Computed values

[r2SCAN] Cu3NbSe2S2 (space group Cmm2) (remark: doubtful): effective mass of electrons = 1.11 m₀
[WC] AlB2 (space group P6/mmm), +0.75% biaxial strain in the (10-10) plane: density of states within about 0.2 eV of the Fermi energy = 0.128 states/eV per atom, strain energy E_s = 1.453 meV per atom, average in-plane normal stress (+ tensile, − compressive) = 3.375 GPa
[r2SCAN] tetragonal SnTiPb2O6 (space group I4/m): calculated min. direct gap = 2.730 eV
[PBE+D3(BJ)] hexagonal GaInSe2 (space group P-6m2): volume per atom = 27 Å^3/atom
[PBE+D3(BJ)] In2GaAlO6 (space group Cm) (remark: doubtful: it includes the strain energy of another functional's geometry): ΔE_f = -1.9 eV per atom
[LDA] SnGeSeTe, nanosheet, uniaxial strain of +1.6% parallel to the shortest primitive vector (remark: doubtful): electron affinity χ = 3.6 eV
[PBE] Al4Te2SeS, nanosheet (remark: doubtful): electron affinity χ = 3.8 eV
[LAK] TaTiRu2 (space group P4/mmm): density of states within about 0.2 eV of the Fermi energy = 0.664 states/eV per atom, mean Fermi speed = 3.321 10⁵ m/s